{"compound": "KNbO3", "space_group": "Amm2", "system": "+3.38% shear strain between [001] and [100]", "method": "r²SCAN", "ε(0)": 43.5, "measured": "unstrained KNbO3 (Amm2): static permittivity 700 (293 K, approximate value)"}
{"compound": "BaNiF6", "space_group": "No. 166", "system": "uniaxial [1-100] strain of +2%, laterally clamped", "method": "r²SCAN", "ε(0)": 8.4}
{"compound": "Rb2TiBrCl5", "space_group": "I4mm", "method": "GGA-PBEsol", "ε(0)": 8.8}
{"compound": "KAlSe2", "space_group": "I-42d", "method": "GGA-PBEsol", "ε(0)": 9.5}
{"compound": "ordered In0.5Ga0.5AsO4", "space_group": "No. 5", "method": "r²SCAN+D3(BJ)-ATM", "ε(0)": 5.9}
{"compound": "Zn3AsCl2I", "space_group": "No. 6", "method": "GGA-PBEsol", "remark": "doubtful", "ε(0)": 9.3}
{"compound": "FrAuSe", "space_group": "No. 63", "system": "at the lattice parameters of FrAuS", "method": "GGA-PBEsol", "remark": "doubtful", "ε(0)": 8.3}
{"compound": "chalcopyrite ZnSiAs2", "system": "at a pressure of 1 GPa", "method": "GGA-PBEsol", "remark": "doubtful", "ε(0)": 14.3}
{"compound": "Sr2AlNbO6", "space_group": "Fm-3m", "system": "+1.6% uniaxial strain along [110]", "method": "r²SCAN", "ε(0)": 27.3, "measured": "unstrained Sr2AlNbO6 (Fm-3m): static permittivity 19 (ceramic, at 8.3 GHz, sintered in oxygen)"}
{"compound": "calcium ferrite-type CaAl2O4", "space_group": "Pnma", "method": "GGA-PBEsol", "ε(0)": 11.7}
{"compound": "SrPdO3", "space_group": "No. 12", "system": "+2% (010) biaxial strain, out-of-plane dimension fixed", "method": "r²SCAN", "ε(0)": 19.7}
{"compound": "KAgTiF6", "space_group": "No. 149", "system": "at the lattice parameters of KAgZrF6", "method": "r²SCAN", "ε(0)": 8.0}